{"formula": "CuAu-type NiPt(101) surface", "case": "4.3 Å film", "xc": "MEAM (force field)", "surface energy γ [J/m2]": 1.66}
{"formula": "Al2B4PN5", "sg": "C222, orthorhombic", "xc": "DFT (r2SCAN)", "V/N [Å³ per atom]": 8.3}
{"formula": "Be3Te2S", "sg": "Cc, monoclinic", "xc": "DFT-PBEsol", "mean clamped-ion dielectric constant": 7.130, "zero-frequency electronic refractive index (directional average)": 2.670}
{"formula": "MoSe2 (molybdenum diselenide)", "case": "2D sheet", "xc": "DFT-PBEsol", "length of lattice vector a [Å]": 3.267, "height difference Δz between the highest and lowest atoms [Å]": 3.329}
{"formula": "ε-AuSn2(100) surface", "case": "6.9 Å film", "xc": "DFT (LDA)", "vacuum work function [eV]": 4.26}
{"formula": "1T-hafnium disulfide", "sg": "P-3m1, trigonal", "case": "2D sheet, 3 layers", "xc": "PBE+D3(BJ)", "conduction-band effective mass [m_e]": 0.44}
{"formula": "Si2N2O (disilicon dinitride oxide)", "sg": "Cmc2_1, orthorhombic", "case": "(110) slab, 9.4 Å film", "xc": "DFT-PBEsol", "computed Eg^dir [eV]": 3.860}
{"formula": "rock-salt tin arsenide(001) surface", "case": "11.4 Å film", "xc": "DFT-PBEsol", "remark": "doubtful", "mean density of states in a window of roughly ±0.2 eV centred on EF [states/eV per atom]": 0.475}
{"formula": "SrGaGeH", "sg": "P3m1, trigonal", "case": "La incorporated on the Sr sublattice, 1 in 9", "xc": "PET-MAD-S 1.6 (machine-learned potential)", "substitution energy E_sub [eV]": -0.44}
{"formula": "Si2C3(001) surface", "sg": "C2/m, monoclinic", "case": "12.7 Å film", "xc": "DFT-PBEsol", "average distance from each atom to its closest neighbor [Å]": 1.674, "height difference between the highest and lowest nuclei in the film [Å]": 12.76, "shortest interatomic distance d_min [Å]": 1.363}
{"formula": "YLuTa2O8", "sg": "P2", "xc": "SevenNet-l3i5 (machine-learned potential)", "transverse acoustic velocity vT in polycrystalline form [km/s]": 2.382, "ΘD (elastic) [K]": 338.0}
{"formula": "KAlMo2O8 (potassium aluminum molybdate)", "sg": "P-3m1, trigonal", "case": "(10-10) slab, 4.9 Å film", "xc": "DFT-PBEsol", "valence band maximum below the vacuum level [eV]": 6.35}